DFT results

formula, symmetry, case, functional, remark, result
trigonal Al5As4GaSb2, "P3m1, #156", "Pb dopant on an Al site (site 2 of 5), 1/20 substitution", LDA, doubtful, total magnetic moment per cell 0.002 μ_B; largest on-site spin moment 0.000 μ_B
cubic B3N6NaSr4, "Im-3m, #229", "neutral vacancy on the Sr sublattice, 28-atom host supercell", r2SCAN+rVV10, -, total magnetic moment per cell 1.955 μ_B; largest on-site spin moment 0.149 μ_B
rhombohedral F6HgNi, "R-3, #148", "Ga dopant on a Hg site, 1/4 substitution", PBEsol, -, total magnetic moment per cell 1 μ_B; largest on-site spin moment 0.267 μ_B
S4Se2Sn3, -, "As dopant on a Se site in a sheet, dopant: As, 25%", HSE06, "doubtful: the k-mesh, or the interpolation on it, may be too coarse", total magnetic moment per cell 0.000 μ_B; largest on-site spin moment 0.000 μ_B
triclinic Cs3F6Y, "P-1, #2", "Se dopant on a F site (site 1 of 3), 1/18 substitution", LDA, -, total magnetic moment per cell 1 μ_B; largest on-site spin moment 0.846 μ_B
trigonal Mg2O4Si, "P-3m1, #164", "C dopant on an O site (site 1 of 2), 1/24 substitution", PBEsol+SOC, -, total magnetic moment per cell 2 μ_B; largest on-site spin moment 0.775 μ_B; maximum absolute local orbital moment 0.000 μ_B
tetragonal MgPd14V, "P4/mmm, #123", "Ag dopant on a Pd site (site 1 of 5), 1/28 substitution", r2SCAN+D3(BJ), doubtful, total magnetic moment per cell 2.018 μ_B
SrSiO3, Pm-3m, "Ti substituting for Sr, 1 in 8", r2SCAN, doubtful, total magnetic moment per cell 2 μ_B; largest on-site spin moment 1.639 μ_B
trigonal Cd5MgSTe5, "P3m1, #156", "neutral Cd-on-Te antisite defect (site 1 of 5), 36-atom host supercell", r2SCAN, "doubtful: the moment doesn't fit the electron count, so bands are partly filled on this k-mesh", total magnetic moment per cell 1.333 μ_B; largest on-site spin moment 0.156 μ_B
alpha-GeSe, -, "Nb dopant on a Ge site, dopant: Nb, 12.5%", r2SCAN0, "doubtful: the moment doesn't fit the electron count, so bands are partly filled on this k-mesh", total magnetic moment per cell 1.222 μ_B; largest on-site spin moment 0.988 μ_B
ZrTaO4, P-1, "Ti substituting for Zr, 1 in 6", HSE06, doubtful, total magnetic moment per cell 0.068 μ_B
ZnWO4, P2/c, "La substituting for W, 1 in 4", HSE06, -, total magnetic moment per cell 3 μ_B; largest on-site spin moment 0.702 μ_B
tialite (Al2O5Ti), -, "Cr dopant on an Al site, dopant: Cr, 12.5%", r2SCAN+rVV10, -, total magnetic moment per cell 3 μ_B; largest on-site spin moment 2.459 μ_B
Zn2BiVO6, P-1, "As substituting for O (site 1 of 6), 1 in 24", r2SCAN, -, total magnetic moment per cell 1 μ_B; largest on-site spin moment 0.341 μ_B
orthorhombic CrMgS4Sc, "Imma, #74", "Hf dopant on a Sc site, 1/4 substitution", PBEsol, "doubtful: the moment doesn't fit the electron count, so bands are partly filled on this k-mesh", total magnetic moment per cell 12.55 μ_B; largest on-site spin moment 2.854 μ_B
cubic antiperovskite Ca3GeO, "Pm-3m, #221", "Cl dopant on an O site, 1/8 substitution", r2SCAN, "doubtful: the moment doesn't fit the electron count, so bands are partly filled on this k-mesh", total magnetic moment per cell 0.501 μ_B; largest on-site spin moment 0.009 μ_B
trigonal Al5As3InSb3, "P3m1, #156", "Pb dopant on an In site, 1/4 substitution", N12, "doubtful: the moment doesn't fit the electron count, so bands are partly filled on this k-mesh", total magnetic moment per cell 0.556 μ_B; largest on-site spin moment 0.061 μ_B
trigonal Ba3Hf2O9V, "P-3m1, #164", "neutral Hf self-interstitial, 30-atom host supercell", HISS, -, total magnetic moment per cell 4 μ_B; largest on-site spin moment 1.958 μ_B
In5GaP4Sb2, P3m1, "neutral In vacancy (site 3 of 5), 36-atom cell", r2SCAN, doubtful, total magnetic moment per cell 0.333 μ_B; largest on-site spin moment 0.038 μ_B
BaSi2, P4332, "Zr substituting for Ba, 1 in 8", HSE06, -, total magnetic moment per cell 2 μ_B; largest on-site spin moment 0.839 μ_B
tetragonal AuCMnY2, "P4/mmm, #123", "N dopant on a C site, 1/6 substitution", HSE06, -, total magnetic moment per cell 0.000 μ_B; largest on-site spin moment 3.515 μ_B
rhombohedral BiI6In2Na, "R3, #146", "neutral vacancy on the I sublattice (site 1 of 2), 30-atom host supercell", r2SCAN, -, total magnetic moment per cell 1 μ_B; largest on-site spin moment 0.487 μ_B
monoclinic HINa2S, "P21/m, #11", "Cl dopant on a S site, 1/8 substitution", LDA, -, total magnetic moment per cell 1.002 μ_B
hexagonal AuCoO2, "P63/mmc, #194", "Zn dopant on a Co site, 1/8 substitution", vdW-DF-cx, "doubtful: the moment doesn't fit the electron count, so bands are partly filled on this k-mesh", total magnetic moment per cell 0.701 μ_B; largest on-site spin moment 0.078 μ_B
monoclinic AcK2LaS4, "P2/m, #10", "Ba dopant on a La site, 1/4 substitution", HSE06, doubtful, total magnetic moment per cell 1 μ_B
GeInSbTe4, -, "Ni dopant on an In site in a sheet, 1/4 substitution", r2SCAN, doubtful, total magnetic moment per cell 1 μ_B
monoclinic In2Li2S6Si, "Cc, #9", "neutral Li-on-Si antisite defect, 44-atom host supercell", r2SCAN, -, total magnetic moment per cell 1 μ_B; largest on-site spin moment 0.198 μ_B
trigonal Bi2O6Sr, "P-31m, #162", "Hf dopant on a Bi site, 1/6 substitution", AM05, -, total magnetic moment per cell 0.999 μ_B; largest on-site spin moment 0.098 μ_B
Ag2ZnSiTe4, I-4, "I substituting for Te, 1 in 20", r2SCAN, -, total magnetic moment per cell 1 μ_B; largest on-site spin moment 0.294 μ_B
orthorhombic ClH2LiO, "Pmma, #51", "P dopant on an O site, 1/8 substitution", PBEsol, -, total magnetic moment per cell 1 μ_B; largest on-site spin moment 0.124 μ_B
monoclinic AlAsGa7P7, "Cm, #8", "neutral vacancy on the P sublattice (site 5 of 7), 32-atom host supercell", r2SCAN+D3(BJ)-ATM, doubtful, total magnetic moment per cell 0.111 μ_B; largest on-site spin moment 0.024 μ_B
monoclinic BrI2NbO, "C2, #5", "Sn dopant on a Nb site, dopant: Sn, 16.7%", rVV10, doubtful, total magnetic moment per cell 0.310 μ_B; largest on-site spin moment 0.035 μ_B